First-principles data

* amorphous SiO₂ surface with an OH density of 4.1 nm⁻², reaction O-H* + CoCp2 → O-Co(C5H5)* + CpH (CoCp2 = bis(cyclopentadienyl)cobalt) at a full inhibitor layer of (dimethylamino)trimethylsilane (bound by SiMe3(NMe2) + H* → SiC3H9* + C2H7N; 2.8 per nm²), less one molecule per cell,, 1.45 nm² supercell, gas pressure 10 Pa: transition-state theory on rev-vdW-DF2//r2SCAN+rVV10 (remark: not checked against measurements; one patch of a glass that a learned potential made; the slab has a lower form; with estimated vibrations) log10 of the site-normalized net reaction rate in s⁻¹ at 150 °C, with competing channels neglected -12.7, log10 of the site-normalized net reaction rate in s⁻¹ at 250 °C, with competing channels neglected -10.6, log10 of the site-normalized net reaction rate in s⁻¹ at 350 °C, with competing channels neglected -9.1